- Al3LaNi2 (space group P6/mmm), neutral vacant La site, 36-atom simulation cell, with respect to the elemental phases: LDA (remark: doubtful: it includes the strain energy of another functional's geometry) formation energy 4.86 eV
- Al6Co2Ni3Ru (space group I4mm), neutral vacant Ni site (site 2 of 3), 24-atom simulation cell, with respect to the elemental phases: GAM (remark: doubtful: it includes the strain energy of another functional's geometry) formation energy 3.12 eV